Computed values

Compound, Space group, Case, Theory, Remark, Result
ordered Mg0.4Zn0.6Se(100) surface, "I-4m2, No. 119", t_film = 8.1 Å, HSE06 hybrid DFT, -, mean distance to the nearest neighbour 2.446 Å; distance between the film's outermost nuclei 6.637 Å; shortest distance between two atoms 2.411 Å
W3Al8, -, "thin film exposing the (100) face, approximately 13 Å in thickness, {320}-oriented in the parent tetragonal frame, cobalt in place of the outermost aluminum", DFT (PBEsol), -, mean distance to the nearest neighbour 2.580 Å; height between the outermost atoms 12.36 Å; distance from a replaced site to the nearest atom of the rest of the film 2.373 Å
InGa4P4Sb(100) surface, "Imm2, No. 44", t_film = 4.0 Å, HSE06 hybrid DFT, -, mean distance to the nearest neighbour 2.350 Å; distance between the film's outermost nuclei 3.227 Å; shortest distance between two atoms 2.288 Å
TiSn2Se6, "C2/m, No. 12", "nanosheet, number of layers: 1", r2SCAN+D3(BJ), -, mean distance to the nearest neighbour 2.635 Å; height between the outermost atoms 3.167 Å; lattice constant a 3.734 Å; lattice constant b 19.61 Å
Ba4MgIn, P4/mmm, "(110) surface, 12.0 Å film", r2SCAN meta-GGA, -, mean distance to the nearest neighbour 3.608 Å; distance between the film's outermost nuclei 9.260 Å; shortest distance between two atoms 3.586 Å
CuNb2Se6, "C2/m, No. 12", "nanosheet, 2-layer", r2SCAN+D3(BJ), -, mean distance to the nearest neighbour 2.485 Å; height between the outermost atoms 10.12 Å; mean spacing of the layers 6.272 Å
RbCdGeAs2, P-1, "(110) surface, 12.5 Å film", HSE06 hybrid DFT, -, mean distance to the nearest neighbour 2.697 Å; distance between the film's outermost nuclei 10.83 Å; shortest distance between two atoms 2.436 Å
Zr3Ir2RhGa3(10-10) surface, "P-62m, No. 189", t_film = 12.4 Å, r2SCAN meta-GGA, -, mean distance to the nearest neighbour 2.625 Å; distance between the film's outermost nuclei 10.67 Å; shortest distance between two atoms 2.551 Å
NbRhNi(100) surface, "Amm2, No. 38", t_film = 13.5 Å, r2SCAN meta-GGA, -, mean distance to the nearest neighbour 2.576 Å; distance between the film's outermost nuclei 11.62 Å; shortest distance between two atoms 2.521 Å
KAgSe, P4/nmm, "(100) surface, 13.3 Å film", HSE06 hybrid DFT, -, mean distance to the nearest neighbour 2.895 Å; distance between the film's outermost nuclei 11.47 Å; shortest distance between two atoms 2.611 Å
HfNiGe(110) surface, "F-43m, No. 216", t_film = 10.2 Å, r2SCAN meta-GGA, -, mean distance to the nearest neighbour 2.456 Å; distance between the film's outermost nuclei 8.228 Å; shortest distance between two atoms 2.408 Å
Ba8Au2P(010) surface, "C2/m, No. 12", t_film = 9.9 Å, r2SCAN meta-GGA, -, mean distance to the nearest neighbour 3.202 Å; distance between the film's outermost nuclei 9.267 Å; shortest distance between two atoms 3.069 Å
Y2AuCuSi2(11-20) surface, "P-6m2, No. 187", t_film = 8.3 Å, r2SCAN meta-GGA, -, mean distance to the nearest neighbour 2.554 Å; distance between the film's outermost nuclei 6.693 Å; shortest distance between two atoms 2.352 Å
SrFeB, P4/nmm, "(100) surface, 5.5 Å film", DFT (PBEsol), -, mean distance to the nearest neighbour 2.256 Å; distance between the film's outermost nuclei 3.924 Å; shortest distance between two atoms 1.916 Å
Au5In(110) surface, "P2/m, No. 10", t_film = 8.5 Å, r2SCAN meta-GGA, "doubtful: the cells may differ in a second way, such as a distortion that only some of them made, so their differences needn't come from the stated change", mean distance to the nearest neighbour 2.725 Å; distance between the film's outermost nuclei 7.133 Å; shortest distance between two atoms 2.708 Å
K2TlVSe4, I-42m, "(001) surface, 7.6 Å film", HSE06 hybrid DFT, -, mean distance to the nearest neighbour 2.589 Å; distance between the film's outermost nuclei 7.244 Å; shortest distance between two atoms 2.217 Å
CaTiIr2Ge(100) surface, "I-4m2, No. 119", t_film = 6.0 Å, r2SCAN meta-GGA, -, mean distance to the nearest neighbour 2.565 Å; distance between the film's outermost nuclei 4.097 Å; shortest distance between two atoms 2.404 Å
Ga4AlP3Sb2(010) surface, "Cm, No. 8", t_film = 4.0 Å, HSE06 hybrid DFT, -, mean distance to the nearest neighbour 2.361 Å; distance between the film's outermost nuclei 3.121 Å; shortest distance between two atoms 2.288 Å
M-type terbium tantalate(010) surface, -, t_film = 10.9 Å, DFT (PBEsol), -, mean distance to the nearest neighbour 1.935 Å; distance between the film's outermost nuclei 10.15 Å; shortest distance between two atoms 1.841 Å
NbPt2Pd6(100) surface, "C2/m, No. 12", t_film = 11.1 Å, r2SCAN meta-GGA, -, mean distance to the nearest neighbour 2.697 Å; distance between the film's outermost nuclei 10.24 Å; shortest distance between two atoms 2.636 Å
Ti2Ge, -, "thin film exposing the (10-10) face, thickness ≈ 12 Å, Ni substituted for the outermost Ti", DFT (PBEsol), -, mean distance to the nearest neighbour 2.503 Å; height between the outermost atoms 10.24 Å; distance from a replaced site to the nearest atom of the rest of the film 2.259 Å
RuNiCu2(11-20) surface, "R3m, No. 160", t_film = 6.4 Å, DFT (PBEsol), -, mean distance to the nearest neighbour 2.427 Å; distance between the film's outermost nuclei 4.966 Å; shortest distance between two atoms 2.387 Å
TaNiGa(10-10) surface, "P-62m, No. 189", t_film = 16.3 Å, r2SCAN meta-GGA, -, mean distance to the nearest neighbour 2.447 Å; distance between the film's outermost nuclei 14.90 Å; shortest distance between two atoms 2.351 Å
Sc3Co2Zn, P4/mmm, "(110) surface, 8.7 Å film", r2SCAN meta-GGA, -, mean distance to the nearest neighbour 2.617 Å; distance between the film's outermost nuclei 6.816 Å; shortest distance between two atoms 2.466 Å
CaSnF6(001) surface, "Fm-3m, No. 225", t_film = 8.4 Å, HSE06 hybrid DFT, -, mean distance to the nearest neighbour 2.001 Å; distance between the film's outermost nuclei 8.388 Å; shortest distance between two atoms 1.902 Å
La6Te3SeS2, C2/m, "(010) surface, 12.9 Å film", r2SCAN meta-GGA, -, mean distance to the nearest neighbour 3.000 Å; distance between the film's outermost nuclei 11.37 Å; shortest distance between two atoms 2.893 Å
Ba2Ta2O7(110) surface, "C2/m, No. 12", t_film = 6.2 Å, HSE06 hybrid DFT, -, mean distance to the nearest neighbour 1.969 Å; distance between the film's outermost nuclei 4.688 Å; shortest distance between two atoms 1.815 Å
NbCo(10-10) surface, "P6_3/mmc, No. 194", t_film = 12.9 Å, DFT (PBEsol), -, mean distance to the nearest neighbour 2.438 Å; distance between the film's outermost nuclei 11.44 Å; shortest distance between two atoms 2.162 Å
Mg4Pt3(0001) surface, "R-3m, No. 166", t_film = 21.2 Å, r2SCAN meta-GGA, -, mean distance to the nearest neighbour 2.668 Å; distance between the film's outermost nuclei 19.51 Å; shortest distance between two atoms 2.657 Å
Sc3SiN, P4/mbm, "(100) surface, 6.0 Å film", r2SCAN meta-GGA, -, mean distance to the nearest neighbour 2.258 Å; distance between the film's outermost nuclei 5.343 Å; shortest distance between two atoms 2.044 Å
Ba2NF(10-10) surface, "R-3m, No. 166", t_film = 5.7 Å, r2SCAN meta-GGA, -, mean distance to the nearest neighbour 2.528 Å; distance between the film's outermost nuclei 4.767 Å; shortest distance between two atoms 2.316 Å
HfTiSi, Pnma, "(010) surface, 7.3 Å film", r2SCAN meta-GGA, -, mean distance to the nearest neighbour 2.617 Å; distance between the film's outermost nuclei 5.601 Å; shortest distance between two atoms 2.573 Å